{"compound": "Fe2TiO5", "space_group": "C2/m", "method": "r2SCAN+U, with HSE06's ε∞", "static dielectric constant ε0": 32}
{"compound": "Ag2TaSbO6", "space_group": "C2/m", "method": "r²SCAN", "static dielectric constant ε0": 14}